## Ti2CSi [Imm2]
r2SCAN meta-GGA results
volume: 12 Å³/atom

## CaScTaAu2 [I-4m2]
OFR2 results
volume: 22 Å³/atom

## CaAuSi [Pmma]
r2SCAN meta-GGA results
volume: 22 Å³/atom

## MgMnPt2 [Pmmm]
SevenNet-0 (machine-learned potential) results
volume: 16 Å³/atom

## Cs3Rb5Te4 [Pm]
DFT-LDA results
volume: 43 Å³/atom

## TaWGeSi3 [P4mm]
DFT (PBEsol) results
volume: 14 Å³/atom

## CdMg4SSe4 [Imm2]
DFT (PBEsol) results
volume: 26 Å³/atom

## TaRu5Al4 [P4/mmm]
PET-OMat-S (machine-learned potential) results
volume: 14 Å³/atom

## Al6TeO12 [R-3]
r2SCAN meta-GGA results
volume: 9 Å³/atom

## MgCdO2 [Pmmn]
MACE-MPA-0 (machine-learned potential) results
volume: 12 Å³/atom

## ZnIn2GeN4 [I-42m]
r2SCAN+rVV10+SOC results
volume: 13 Å³/atom

## TaNbCo4Al6 [I4/mmm], +0.5% biaxial strain in the (100) plane
r2SCAN+SOC results
volume: 13 Å³/atom

## Hf2PdH2 [I4/mmm]
r2SCAN+SOC results
volume: 12 Å³/atom

## Nb2CSi [Pmm2]
PET-MAD-S 1.6 (machine-learned potential) results
volume: 14 Å³/atom

## RhPdZnAl [P4mm]
r2SCAN meta-GGA results
volume: 14 Å³/atom

## K3F2Cl [Immm]
DFT (PBEsol) results
volume: 24 Å³/atom